Computed values

hybrid DFT (HSE06) predicts that YNi4Cd [F-43m] (under biaxial strain of +1% in the (001) plane) has a computed VBM–CBM gap of 0.00 eV. r²SCAN+D3(BJ) gives C18H10Cl2N2O4 [P2_1/c] (external pressure of 2 GPa) (remark: doubtful: a label or description may not fit the structure that was computed) a computed VBM–CBM gap of 0.00 eV. rVV10 gives 1T-SnS2 (+3.6% [1-100]/[11-20] shear strain) a computed VBM–CBM gap of 1.32 eV. Experiment gives unstrained SnS2 (P-3m1) a band gap of 2.31 eV. hybrid DFT (HSE06) gives InAl3P2SbAs [Cm] (under biaxial strain of -2% in the (100) plane) a computed VBM–CBM gap of 1.49 eV. HISS predicts that SrMg2Ag2 [I4/mmm] has a computed VBM–CBM gap of 0.00 eV. PBEsol+DMFT predicts that rhombohedral MoB2 has a computed VBM–CBM gap of 0.00 eV. Experiment gives MoB2 (phase not stated) a band gap of 0 eV (a metal, no gap). HSE06+D3(BJ) predicts that Bi2Se5 [C2/m] has a computed VBM–CBM gap of 0.98 eV. hybrid DFT (HSE06) gives Rb2TiBrCl5 [I4mm] (+2.25% uniaxial strain along [110], other dimensions held) a computed VBM–CBM gap of 3.15 eV.